Calculations on orthorhombic Rb3CsP2Br10 (Pmm2) with r2SCAN (remark: doubtful) yield a conduction-band effective mass of 0.66 m_e. With r2SCAN+D3(BJ), we obtain for trigonal Ga2TeSe (P-3m1) (P-3m1 order with 17% unlike pairs) a conduction-band effective mass of 0.15 m_e. With TASK, we obtain for trigonal Ga3Cd3Si2SbO14 (P321) a conduction-band effective mass of 0.35 m_e. Calculations on beta-PbO (Pbcm) (at 2 GPa) with v2-sregTM yield a conduction-band effective mass of 0.29 m_e. With LDA, we obtain for SiCl4 (I-43m) a conduction-band effective mass of 0.65 m_e. Calculations on CBr4 (I-42m) (at 1 GPa) with rVV10 yield a conduction-band effective mass of 0.99 m_e. Calculations on triclinic C12H12N2O2 (P-1) (at 3 GPa) with HSE06+D3 yield a conduction-band effective mass of 1.86 m_e. Calculations on 2H-MoTe2 with HISS yield a conduction-band effective mass of 0.47 m_e. Calculations on K5Br4I (C2/m) (on the lattice of Tl5Br4I) with OFR2 yield a conduction-band effective mass of 0.39 m_e. With r2SCAN, we obtain for tetragonal HfS2 (P42/nmc) a conduction-band effective mass of 0.48 m_e. Calculations on triclinic Sr10N4SeS3 (P1) with r2SCAN yield a conduction-band effective mass of 0.31 m_e. With MS-PBEl, we obtain for monoclinic Sc2Te2ClBr (Cm) (remark: doubtful) a conduction-band effective mass of 1.49 m_e. With r2SCAN, we obtain for trigonal Mg2PbSeTe2 (P3m1) a conduction-band effective mass of 0.63 m_e. With r2SCAN+D3(BJ), we obtain for monoclinic C30H18 (C2/c) (at 6 GPa) a conduction-band effective mass of 0.76 m_e. Calculations on monoclinic C6HCl2N3O6 (C2) (at 1.5 GPa) with HSE06+D3 (remark: doubtful) yield a conduction-band effective mass of 3.79 m_e. With AK13, we obtain for tetragonal SnHfCa3O7 (I4mm) a conduction-band effective mass of 0.66 m_e. With TASK, we obtain for hexagonal CdMgCl2 (P63/mmc) a conduction-band effective mass of 0.16 m_e. Calculations on trigonal TiCe2O6 (P-3m1) with PBEsol (remark: doubtful) yield a conduction-band effective mass of 3.95 m_e. Calculations on monoclinic Ca2SOCl2 (C2) with TASK yield a conduction-band effective mass of 0.77 m_e. Calculations on Ta2O5 (Pbam) with GLLB-SC yield a conduction-band effective mass of 0.86 m_e. With rVV10, we obtain for C6H6N2O2Te (P-1) a conduction-band effective mass of 2.11 m_e. With LMBJ, we obtain for ScBiO4 (Cmmm) (at 2 GPa) a conduction-band effective mass of 0.37 m_e. With LDA, we obtain for CH4N2Se (Pmc21) a conduction-band effective mass of 1.69 m_e. Calculations on Sr2AlNbO6 (Fm-3m) (+0.75% biaxial strain in the (111) plane) with BEEF-vdW (remark: doubtful: the result may have an error that comes from the set-up or the analysis) yield a conduction-band effective mass of 0.99 m_e.